DFT results

amorphous multicomponent oxide with In, Ga and Zn cations in a mole ratio of 2:3:1, In atom (bonded to 6 O; 2.56 Å from the defect) at an O vacancy holding two H (charge +2; as one H on metal and a hydroxyl; the missing O was bonded to 2 In and 1 Ga; nearest metals Ga at 1.8 Å, In at 2.1 Å, In at 2.5 Å, Ga at 2.9 Å and Zn at 3.1 Å) / r²SCAN (remark: such values missed their lab check, which had only other elements; a learned potential made the glass) / C_Q (e²qQ/h) of ¹¹⁵In: -241 MHz / η$_{Q}$: 0.25